First-principles data

compound	space group	system	experimental value	functional	calculated minimum vertical band gap [eV]
BaCO3	C2/m	-	-	PBE0	6.998
ScGaAl2N4	P3m1	+1.5% biaxial strain in the (0001) plane, other dimensions held	-	GW (G0W0 from PBEsol)	4.269
TiHfPb3O7	I4mm	-	-	r2SCAN meta-GGA	2.098
akimotoite (MgSiO3)	R-3	under 2.5 GPa	MgSiO3 (enstatite, Pbca) at ambient pressure: band gap 8.8 eV (300 K, normal-incidence specular reflectance)	revPBE	6.613
cubic TiPbO3	-	-	-	PBEsol+U	1.975
ordered ZnS0.5Te0.5	P3m1	-	-	GW (G0W0 from PBE)	1.023
HgCs2O2	I4/mmm	(001) plane strained biaxially by +1%	-	PBE0@PBE	4.348
SrMg2N2	P-3m1	-1.2% biaxial strain in the (0001) plane	-	GW (G0W0 from PBE)	2.649